DFT results

Calculations on Co$_{16}$LuTi$_{15}$ in Fm$\bar{3}$m with r²SCAN yield a density of states within about 0.4 eV of the Fermi energy of 0.595 states/eV per atom, a spin polarization ratio near the Fermi energy of 60.44 % and a maximum local spin moment of 1.414 μ_B.